GaB₂N₂P in I4̄m2 by DFT-PBEsol → directionally averaged hole effective mass (harmonic mean) 0.331 mₑ, shear modulus (VRH average) 163.9 GPa, E_VRH 391.5 GPa, C11 447.1 GPa, C12 38.48 GPa
carbon in R3̄m, (0001) biaxial strain, ε_∥ = -4.5%, ε_⊥ = 0 by DFT (LDA) → calculated energy band gap 0.00 eV [experiment: unstrained C (diamond, Fd-3m): band gap 5.4 eV (0 K)]
CsZnCl₃ in Pm3̄m by DFT-PBEsol → shear modulus (VRH average) 22.08 GPa, E_VRH 56.28 GPa, C11 65.72 GPa, C12 29.43 GPa, C44 25.18 GPa
Cs₂NaYBr₆ in Fm3̄m, in the Cs₂NaYCl₆ lattice by DFT (LDA) → CBM effective mass 0.81 mₑ
CoNiGe₂ in P4/mmm by PET-OMat-S (machine-learned potential) → V/N 12.8 Å3/atom
cubic boron arsenide in F4̄3m, under uniaxial strain of +1.5% in the [111] direction by DFT-PBEsol → cell length a 4.788 Å, ρ 5.189 g/cm³, mean distance to the closest neighbouring atom 2.068 Å, shortest B–neighbor distance in the first coordination shell 2.068 Å, largest B–ligand distance in the first coordination shell 2.088 Å, strain averaged over the two transverse directions -0.145 % [experiment: unstrained BAs (F-43m): density 5.22 g/cm³; unstrained BAs (zincblende, F-43m): a = 4.776 Å (298 K)]
ZrTaC₂ in P4/mmm by DFT-PBEsol → bulk modulus 289 GPa
AlBN2 in P-4m2, -2% biaxial strain in the (110) plane by PET-OMAD-S (machine-learned potential) → strain energy 9.117 meV per atom, mean biaxial stress (tension positive) -9.426 GPa